Calculated properties

Q: What does vdW-DF-C09 give for Cu3Au-type Ni3Pt (remark: doubtful)?
A: The mean Fermi velocity is 2.377 10⁵ m/s.

Q: What does DFT (PBEsol) give for FeCoPtNi (Pmmm, No. 47) (remark: doubtful)?
A: The mean Fermi velocity is 3.659 10⁵ m/s.